Computed values

a shorted FeCAP made of (001)-oriented Pca21 HfO2 and Mo(110) electrodes (8 cation planes thick, bcc Mo strained to fit the film, abrupt single-domain model, polarization counted from cubic fluorite, with 1/2 H added for each outermost cation at its top interface, polarized toward the top interface, planes counted from the interface that the polarization points away from) was studied in r2SCAN+rVV10 (remark: not checked against measurements), where its DOS(EF) of cation plane 1 equals 0.095 per eV per cation, its DOS(EF) of cation plane 2 equals 0.0053 per eV per cation, its DOS(EF) of cation plane 3 equals 0.00027 per eV per cation, its DOS(EF) of cation plane 4 equals 1.9e-05 per eV per cation, its DOS(EF) of cation plane 5 equals 4.5e-05 per eV per cation and its DOS(EF) of cation plane 6 equals 0.00054 per eV per cation.